r2SCAN+rVV10 gives Ag8Cu8Zn7ZrSn8Se32 (I-4) a V/N of 24.6 Å^3/atom.